Computed values

Q: What does GGA-PBEsol give for the Ge$_2$SiC(11$\bar{2}$0) surface [R3m] (film thickness 3.5 Å)?
A: The electron affinity χ is 4.05 eV.

Q: What does r2SCAN+D3(BJ) give for the lead(II) fluoride(001) surface [P4$_1$2$_1$2] (film thickness 12.1 Å)?
A: The electron affinity χ is 2.06 eV.

Task: estimate the HSE03 result for the (11-20) surface of Zn2STe [P3m1] (6.1 Å film).
Answer: electron affinity χ 3.21 eV

Q: What does DFT-LDA give for the BAlSb$_2$(11$\bar{2}$0) surface [R3m] (film thickness 4.0 Å)?
A: The electron affinity χ is 4.20 eV.

Q: What does PW91 give for the (100) surface of HfO2 [Pca21] (10.6 Å film)?
A: The electron affinity χ is 2.98 eV.
In experiments on HfO2 (phase not stated), the electron affinity is 2.5 eV.

Q: What does PW91 give for the Li$_2$HfN$_2$(10$\bar{1}$1) surface [P$\bar{3}$m1] (film thickness 7.5 Å)?
A: The electron affinity χ is 2.08 eV.

Task: estimate the RPBE result for the ordered Ge$_{0.5}$Si$_{0.5}$O$_2$(001) surface [P2$_1$/c] (film thickness 9.4 Å).
Answer: electron affinity χ 4.27 eV

Task: estimate the rev-vdW-DF2 result for an ultrathin sheet of SnSb$_2$Te$_4$ [R$\bar{3}$m] (2-layer slab).
Answer: electron affinity χ 4.52 eV

Q: What does r²SCAN give for the delafossite copper indium oxide(11$\bar{2}$0) surface [R$\bar{3}$m] (film thickness 6.7 Å)?
A: The electron affinity χ is 4.10 eV.

Task: estimate the AM05 result for the (010) surface of HfSnS4 [Pc] (12.6 Å film).
Answer: electron affinity χ 5.33 eV

Task: estimate the DFT-LDA result for the ordered AlAs$_{0.25}$Sb$_{0.75}$(010) surface [Cm] (film thickness 10.7 Å).
Answer: electron affinity χ 4.56 eV

Task: estimate the GGA-PBE result for the (110) surface of HfZrO4 [I41/a] (5.4 Å film).
Answer: electron affinity χ 2.38 eV

Q: What does PW91 give for the ilmenite-type LN(0001) surface [R$\bar{3}$] (film thickness 18.9 Å)?
A: The electron affinity χ is 3.03 eV.
When LiNbO3 (R3c) is measured, the electron affinity is 1.5 eV.

Task: estimate the DFT-LDA result for an ultrathin sheet of MoSeTe [P$\bar{3}$m1] (2-layer slab).
Answer: electron affinity χ 4.68 eV

Q: What does GGA-PBE give for the (010) surface of PbSO3 [P21/m] (10.6 Å film)?
A: The electron affinity χ is 2.91 eV.

Q: What does GGA-PBEsol give for an ultrathin sheet of BiSbSTe$_2$ (remark: doubtful)?
A: The electron affinity χ is 4.40 eV.

Task: estimate the DFT-LDA result for an ultrathin sheet of ScSbSeTe$_2$ [R3m] (2-layer slab) (remark: doubtful).
Answer: electron affinity χ 5.77 eV

Task: estimate the GGA-PBE result for the hexagonal gadolinium(III) chloride(0001) surface (film thickness 4.1 Å).
Answer: electron affinity χ 5.60 eV

Task: estimate the PBE0@PBE result for the chalcopyrite silver thiogallate(110) surface [I$\bar{4}$2d] (film thickness 8.0 Å).
Answer: electron affinity χ 3.59 eV

Q: What does GGA-PBEsol give for the Ge$_2$SiN$_4$(010) surface [P2$_1$/m] (film thickness 7.6 Å)?
A: The electron affinity χ is 4.90 eV.

Q: What does HSE give for the ordered InAs$_{0.4}$Sb$_{0.6}$(11$\bar{2}$0) surface [R3m] (film thickness 6.7 Å)?
A: The electron affinity χ is 4.24 eV.

Q: What does GGA-PBEsol give for the (100) surface of LiBGeO4 [I-4] (9.0 Å film)?
A: The electron affinity χ is 3.78 eV.

Q: What does GGA-PBE give for the Ca$_4$CTeI$_2$(010) surface [C2/m] (film thickness 10.4 Å)?
A: The electron affinity χ is 2.33 eV.

Q: What does WC give for the ordered In$_{0.6}$Ga$_{0.4}$As(11$\bar{2}$0) surface [Cm] (film thickness 8.4 Å)?
A: The electron affinity χ is 3.86 eV.